1. zeta-Sn₃Cu₁₀ in P6₃/m, Cu-site Au (Au_Cu) (site 2 of 4), substitution level 1/20: hybrid DFT (HSE06) substitution energy E_sub 0.0 eV
2. Al₃Ag₇ in P1̄, Al-site Sn (Sn_Al) (next to 12 Ag), substitution level 1/9: DFT (r2SCAN) substitution energy E_sub 0.4 eV
3. RuScSi in P6̄2m, Si-site Ga (Ga_Si) (9-fold site), substitution level 1/9: hybrid DFT (HSE06) substitution energy E_sub 0.6 eV
4. HgCdSeTe in P4̄m2, Te-site I (I_Te) (next to 4 Hg), substitution level 1/8: r²SCAN+D3(BJ)-ATM substitution energy E_sub 0.0 eV